* bilayer with WSSe on top of PtSe2: r²SCAN+rVV10 interlayer binding energy per unit area 16.2 meV/Å^2, vdW gap width 3.52 Å, interfacial dipole -0.104 eV
* Mo0.25W0.75Te2 on WS2: r²SCAN+rVV10 interlayer binding energy per unit area 17.6 meV/Å^2, vdW gap width 3.67 Å, interfacial dipole -0.0468 eV
* bilayer with In2Se3-tet on top of PtSeS: r²SCAN+rVV10 interlayer binding energy per unit area 13.1 meV/Å^2, vdW gap width 3.37 Å, interfacial dipole -0.124 eV
* bilayer with Ca(OH)2 on top of PtS2: r²SCAN+rVV10 interlayer binding energy per unit area 12.8 meV/Å^2, vdW gap width 2.31 Å, interfacial dipole -0.244 eV
* bilayer with CH on top of PtO2: r²SCAN+rVV10 (remark: unreliable, as it has next to no gap) interlayer binding energy per unit area 15.7 meV/Å^2, vdW gap width 2.32 Å
* bilayer with ZrS2 on top of PtSe2: r²SCAN+rVV10 interlayer binding energy per unit area 14.4 meV/Å^2, vdW gap width 3.36 Å, interfacial dipole 0.101 eV
* bilayer with YOBr on top of BiTeI: r²SCAN+rVV10 interlayer binding energy per unit area 9.92 meV/Å^2, vdW gap width 3.66 Å, interfacial dipole -0.0358 eV
* ZrS3 on WS2: r²SCAN+rVV10 interlayer binding energy per unit area 17.5 meV/Å^2, vdW gap width 3.37 Å, interfacial dipole 0.00133 eV
* bilayer with HfSSe on top of WTe2: r²SCAN+rVV10 (remark: unreliable, as it has next to no gap) interlayer binding energy per unit area 15.8 meV/Å^2, vdW gap width 3.66 Å, interfacial dipole 0.156 eV
* bilayer with Mg(OH)2 on top of GeS: r²SCAN+rVV10 interlayer binding energy per unit area 15.2 meV/Å^2, vdW gap width 2.34 Å, interfacial dipole -0.295 eV
* ZrSeS on HfNCl: r²SCAN+rVV10 interlayer binding energy per unit area 12.9 meV/Å^2, vdW gap width 3.34 Å, interfacial dipole 0.0747 eV
* bilayer with ZrNCl on top of SnSe: r²SCAN+rVV10 (remark: unreliable, as it has next to no gap) interlayer binding energy per unit area 14.6 meV/Å^2, vdW gap width 3.41 Å, interfacial dipole 0.246 eV
* bilayer with SnSe2 on top of MoSi2N4: r²SCAN+rVV10 interlayer binding energy per unit area 15.9 meV/Å^2, vdW gap width 3.43 Å, interfacial dipole 0.121 eV
* CH on PtSeS: r²SCAN+rVV10 interlayer binding energy per unit area 14.2 meV/Å^2, vdW gap width 2.68 Å, interfacial dipole -0.168 eV
* bilayer with HfNI on top of In2Se3-tet: r²SCAN+rVV10 interlayer binding energy per unit area 13.5 meV/Å^2, vdW gap width 3.67 Å, interfacial dipole -0.0740 eV
* bilayer with MoSi2N4 on top of Cu2WS4: r²SCAN+rVV10 interlayer binding energy per unit area 15.5 meV/Å^2, vdW gap width 3.20 Å, interfacial dipole -0.0852 eV